Crystal & Space group & Case & Method & Remark & Result & experiment \\
\hline
scheelite LuVO$_4$ & - & (0 0 1) slab & r²SCAN & - & r²SCAN adsorption energy E$_{ads}$ of molecularly adsorbed H$_2$ -0.14 eV & - \\
MgHf$_2$Ni$_9$ & #166 & - & r²SCAN & - & rigidity modulus 77 GPa; modulus of elasticity 202 GPa & - \\
Mg$_2$MnPd$_5$ & #55 & (0 3 1) slab & r²SCAN & - & surface energy 1.47 J/m² & - \\
BaIr$_3$Ge$_2$ & #191 & elements: metals & r²SCAN & - & formation energy E$_f$ of the most favorable swap defect between two different elements 2.73 eV & - \\
Y$_3$VO$_6$ & #148 & - & r²SCAN+U & - & cell volume per atom 13.6 Å³ per atom & - \\
ScHf$_6$N & #15 & isolated Sb solute atom & r²SCAN & - & enthalpy of solution of Sb substituting for Sc -1.02 eV; solution energy of Sb on the Sc site at saturation 1.56 eV; relaxation volume of Sb on the Sc site -4.7 Å3 & - \\
Ce$_2$Ni$_3$Ga$_5$ & #72 & - & r²SCAN & - & cell volume per atom 17.2 Å³ per atom & - \\
chalcopyrite AgGaSe$_2$ & - & (1 1 0) slab & HSE06, as a correction to r²SCAN+rVV10 & - & ionisation energy calculated with HSE06 6.01 eV; HSE06 electron affinity 4.58 eV & - \\
Ti$_5$CuSn$_3$ & #193 & - & GGA-PBEsol & - & cell volume per atom 17.3 Å³ per atom & - \\
kesterite-type Cu$_2$HgSnS$_4$ & - & - & r²SCAN+rVV10 & - & crystal density 5.67 g cm⁻³; ΔE vs. competing phases 14 meV atom⁻¹; E$_{coh}$ 3.48 eV per atom; electronic DOS g(E$_F$) 0.00 per eV per atom & Cu2HgSnS4 (tetragonal, I-42m): density = 5.66 g/cm³ (from X-ray cell) \\
MgScAlO$_4$ & #11 & - & RPA on RPBE's orbitals, for r²SCAN+rVV10's lowest face & - & RPA surface energy 0.60 J/m² & - \\
MgCd$_2$ZnTe$_4$ & #82 & neutral cadmium vacancy (V$_{\mathrm{Cd}}$), Cd-rich growth conditions & r²SCAN+rVV10 & - & defect formation enthalpy ΔH$_f$ 3.08 eV & - \\
Ag$_2$Zn(CO$_3$)$_2$ & #148 & - & r²SCAN+rVV10 & - & rigidity modulus 22 GPa; modulus of elasticity 61 GPa & - \\
Cu$_2$HgIn$_2$S$_5$ & #8 & tin atom occupying a copper lattice site (Sn$_{\mathrm{Cu}}$) & r²SCAN, against HSE06's band edges & - & deepest defect level measured from the nearest band edge 0.36 eV; photon energy ħω_max at the maximum of the defect emission band 0.13 eV; classical capture barrier 0.02 eV & - \\
MgZr$_8$ & #63 & (1 0 0) slab & GGA-PBEsol & - & surface energy 1.66 J/m² & - \\
spinel CdSc$_2$S$_4$ & - & neutral sulfur vacancy (V$_{\mathrm{S}}$), S-rich growth conditions & r²SCAN+rVV10 & - & defect formation enthalpy ΔH$_f$ 3.58 eV & - \\
Ti$_3$W$_2$Re$_3$ & #71 & (0 0 1) slab & r²SCAN & on the first side of (001), with the saddle 0.48 eV below the gas & H$_2$O dissociation barrier starting from the gas-phase molecule at the r2SCAN level 0.00 eV & - \\
YAuTe$_2$ & #8 & - & r²SCAN+rVV10 & - & cell volume per atom 29.9 Å³ per atom & - \\
Gd$_2$Zr$_2$O$_7$ pyrochlore & - & (2 1 1) slab & the study of adsorption in HSE06 (starting from r²SCAN's structures) & - & adsorption energy E$_{ads}$ of CO calculated with the HSE06 hybrid functional -0.47 eV & - \\
anti-K2NiF4-type Ca$_4$Bi$_2$O & - & - & r²SCAN+rVV10 & - & cell volume per atom 26.1 Å³ per atom & - \\
W$_2$OsB$_2$ & #58 & (2 1 0) slab & r²SCAN & - & work function φ 5.01 eV & - \\
MgHg3Te4 & I-42m & - & r²SCAN+rVV10 & - & calculated E$_{gap}$ 0.41 eV & - \\
cementite-type Fe$_3$B & - & cobalt interstitial (Co$_{\mathrm{i}}$) & r²SCAN & with one B atom pushed out of its site, with the framework broken & binding energy of a single interstitial Co atom -2.98 eV & - \\
Cu2ZrSn & Fm-3m & - & r²SCAN & - & crystal density 8.52 g cm⁻³; ΔE vs. competing phases 159 meV atom⁻¹; E$_{coh}$ 4.35 eV per atom; electronic DOS g(E$_F$) 0.38 per eV per atom & - \\
Hf4ZnN2 & Cmcm & - & r²SCAN & - & rigidity modulus 120 GPa; modulus of elasticity 298 GPa & - \\
Ag$_2$CdSiS$_4$ & #7 & - & r²SCAN+rVV10 & - & net magnetization 0.00 μ_B/atom & - \\
InGeSe & R-3m & - & r²SCAN & - & bulk elastic modulus 25 GPa & - \\
CdBeSi2N4 & I-4 & - & r²SCAN & - & rigidity modulus 118 GPa; modulus of elasticity 297 GPa & - \\
Bi$_2$Mg$_4$O$_9$ & #165 & - & r²SCAN & - & crystal density 6.35 g cm⁻³; ΔE vs. competing phases -8 meV atom⁻¹; E$_{coh}$ 4.50 eV per atom & - \\
Nb$_5$Sb$_4$ & #87 & (1 1 0) slab & the study of adsorption in HSE06 (starting from r²SCAN's structures) & - & E$_{ads}$(H) from HSE06 0.07 eV; E$_{ads}$(S) from HSE06 -0.88 eV; difference in adsorption energies (H minus S) at the HSE06 level 0.95 eV & - \\
Cs$_2$K$_2$Au & #123 & - & r²SCAN+rVV10 & the magnetic order is undecided & maximum magnetic moment on an individual atom 0.02 μB; magnetic polarization J 0.01 T; spin polarization ratio at the Fermi energy (absolute value) 19 % & - \\
scheelite-type BaMoO$_4$ & - & - & vdW-DF-cx & - & crystal density 4.99 g cm⁻³; ΔE vs. competing phases -80 meV atom⁻¹ & density = 4.975 g/cm³ (298 K) \\